Computed values

At the r2SCAN level, substitutional C on Si sites at the (011) twin boundary of MnP-type NiSi (one Si atom replaced by solute per 0.66 nm² of GB, 2.0 Å from the boundary plane) (remark: not checked against measurements) shows a segregation energy relative to a substitutional site in bulk NiSi (negative = favorable segregation) of -0.35 eV.